compound	space group	case	method	remark	result
W2ReSSe5	#8	(001) plane strained biaxially by +3%	r²SCAN+D3(BJ)	-	density of states within about 0.2 eV of the Fermi level 0.532 states/eV per atom; energy relative to the unstrained cell 19.31 meV/atom; mean in-plane stress, positive in tension 4.942 GPa
SrLa2SnO6	#146	(0001) plane strained biaxially by +2%	r²SCAN	-	electron effective mass 0.56 m_e
B6NP5	Pmm2	+3% biaxial strain in the (001) plane, other dimensions held	HSE	-	calculated smallest direct gap 1.702 eV; median energy of the optical transitions 7.308 eV; energy relative to the unstrained cell 26.34 meV/atom; mean in-plane stress, positive in tension 12.75 GPa
NbF5	#85	-	LAK	-	electron effective mass 3.56 m_e
Sr2HfSnO6	#12	at 10 gigapascals	r²SCAN	-	volume 12.8 Å³/atom
SrAl2ZrO6	#155	cell parameters taken from BaAl2ZrO6	GW (G0W0 from r²SCAN)	-	calculated band gap 5.31 eV
C2N2Te2	#19	-	HSE06+D3	-	calculated band gap 3.12 eV
wurtzite-derived ZnSiN2	-	applied [100]–[010] shear of +3.6%	r²SCAN	-	median energy of the optical transitions 9.487 eV; energy relative to the unstrained cell 5.653 meV/atom; shear stress 4.883 GPa
C6H12N2O4Sn	#15	-	r²SCAN+rVV10	without LO-TO splitting	highest zone-center phonon 3162 cm-1
Sc2FeCo3	R-3m	-	DFT-LDA	doubtful	shear modulus (Hill average) 73.92 GPa; Young's modulus (Hill average) 195.7 GPa; elastic constant C11 290.7 GPa; elastic constant C12 114.0 GPa; elastic constant C13 134.0 GPa; elastic constant C33 323.2 GPa
Eu2H3I	#164	-	GGA-PBEsol	-	magnetic moment 2.33 μB/atom
Ca2HfO4	#139	-	MACE-MPA-0 (machine-learned potential)	without LO-TO splitting	highest zone-center phonon 660 cm-1
CaPd2GeSi	#129	-	MACE-MPA-0 (machine-learned potential)	-	lowest optical phonon at the zone centre (negative if imaginary) 55.93 cm⁻¹
Ti3Se5	C2/c	-	r²SCAN	-	density 5.340 g/cm³; mean distance to the nearest neighbour 2.516 Å; lattice constant a 12.26 Å; lattice constant b 6.239 Å; lattice constant c 9.451 Å; β of the conventional cell 112.1 °
Ti3Pt4Bi4	#121	(100) plane strained biaxially by +2%	PET-OMAD-S (machine-learned potential)	-	energy relative to the unstrained cell 6.459 meV/atom; mean in-plane stress, positive in tension 2.290 GPa
Co5Cu3	#166	-	SevenNet-0 (machine-learned potential)	-	formation energy 0.13 eV/atom